Within DFT-PBE, a nanosheet of ZrS$_2$ (zirconium disulfide) is found to have an ionization energy of 6.45 eV.
Within PBE+D3(BJ), a Bi substitutional on Sn in stannite Cu$_2$HgSnS$_4$ (on 1 of 4 sublattice sites) (remark: doubtful) is found to have a net spin moment of the cell of 0.006 μB and a largest spin moment on one atom of 0.001 μB.
LaSc (Pmma, no. 51) was studied in DFT-PBEsol, where its volume equals 28.9 Å³/atom.
Within WC, a nanosheet of SnPtS$_4$ (P2/m, no. 10) (2-layer-thick film) is found to have an electron affinity of 4.80 eV.
Within hybrid DFT (HSE06), a neutral Zr antisite on the Hf site in Hf$_2$ZrTiO$_8$ (P$\bar{4}$2m, no. 111) (24 atoms/cell) is found to have a computed widest gap near the Fermi level of 5.145 eV and a computed gap between filled and empty levels of 5.145 eV.
B$_2$PN (Cm, no. 8) was studied in DFT-PBE (remark: doubtful: it includes the strain energy of another functional's geometry), where its formation energy equals -0.28 eV/atom.
Mo2RuIrO8 (P2/m) was studied in DFT (LDA), where its density of states within about 0.4 eV of the Fermi level equals 0.544 states/eV per atom.
Within DFT-PBEsol, Co5NiCu2 (P2/m) is found to have a density of 9.400 g/cm³, a mean distance to the nearest neighbour of 2.435 Å, a lattice constant a of 4.258 Å, a lattice constant b of 2.453 Å, a lattice constant c of 8.246 Å and a β of the conventional cell of 99.88 °.
Within DFT (LDA), C15 ZrMo$_2$ is found to have a density of states within about 0.4 eV of the Fermi level of 0.634 states/eV per atom.
Within PBE+D3(BJ), a sheet of WMoS2Se2 (Pm) (2 layers) (remark: doubtful) is found to have an ionization energy of 5.77 eV.
Ga$_4$P$_2$SbAs (I$\bar{4}$, no. 82) was studied in HSE06@PBE, where its computed band gap equals 1.44 eV.
SnSi4C5 (Imm2) was studied in revPBE (remark: doubtful: it includes the strain energy of another functional's geometry), where its formation energy equals 0.05 eV/atom.
Zn$_3$S$_2$Se (R3, no. 146) was studied in Stillinger-Weber (force field), where its volume equals 21.0 Å³/atom.
The (11$\bar{2}$0) surface plane of InYAl$_2$N$_4$ (P3m1, no. 156) (6.8 Å thick layer) was studied in DFT-PBEsol, where its electron affinity equals 2.91 eV.
Within DFT-PBEsol, a (111) surface slab of TiPt$_3$ (≈9 Å thick, Pt → Pd substitution at the outermost Pt sites) is found to have a density of states within about 0.2 eV of the Fermi level of 0.575 states/eV per atom.
Within DFT (LDA), the (001) surface plane of CrSi (chromium monosilicide) (P2$_1$3, no. 198) (9.1 Å thick layer) (remark: doubtful: it includes the strain energy of another functional's geometry) is found to have a surface energy of 2.59 J/m2.
Within DFT-PBEsol, LiInW$_2$O$_6$ (Fm$\bar{3}$m, no. 225) is found to have a bulk modulus of 224 GPa.
Within MACE-MPA-0 (machine-learned potential), a neutral vacant N site in ZrMoN$_2$ (P$\bar{6}$m2, no. 187) (relative to the pure elements, supercell of 36 atoms) is found to have a formation energy of 2.32 eV.
Within DFT-PBEsol, a Si substitutional on Ga in ordered Ga$_{0.25}$Sc$_{0.75}$N (Pmm2, no. 25) (on 1 of 4 sublattice sites) (remark: doubtful: it includes the strain energy of another functional's geometry) is found to have a substitution energy of -0.59 eV.
ceria (CeO2) (Fm-3m) was studied in PBE+D3 (remark: doubtful: it includes the strain energy of another functional's geometry), where its formation energy equals -3.43 eV/atom. In the lab, CeO2 (Fm-3m) shows a formation enthalpy of -1088.7 kJ/mol, or -3.7612 eV/atom (cerianite, 298.15 K).
Rb$_2$Au$_2$ICl$_5$ (P1, no. 1) was studied in DFT (r2SCAN), where its mean electron effective mass equals 0.21 m_e.
A neutral vacant Al site (site 1 of 3) in Zn$_2$InAl$_3$O$_8$ (P1, no. 1) (28 atoms/cell) was studied in DFT-PBE, where its net spin moment of the cell equals 3 μB and its largest spin moment on one atom equals 0.448 μB.
Within Stillinger-Weber (force field), Zn$_2$Cd$_2$TeSe$_2$S (P2, no. 3) is found to have a transverse speed of sound in a polycrystal of 2.393 km/s and an elastic Debye temperature of 268.7 K.
Within DFT-PBE, a substitutional In dopant in bct tin (I4/mmm, no. 139) (on 1 of 32 sublattice sites) is found to have a density of states within about 0.4 eV of the Fermi level of 0.541 states/eV per atom.